DFT results

monoclinic KOsOCl4 (space group C2/m, no. 12) (-1.6% strain applied along the [010] axis) was studied in r2SCAN+D3(BJ), where its maximum first-shell O–neighbour separation r_max equals 1.823 Å and its average lateral strain equals 0.502 %.
monoclinic MoTlOCl4 (space group C2, no. 5) (+3% strain applied along the [001] axis) was studied in r2SCAN+rVV10, where its maximum first-shell O–neighbour separation r_max equals 1.697 Å and its average lateral strain equals -0.996 %.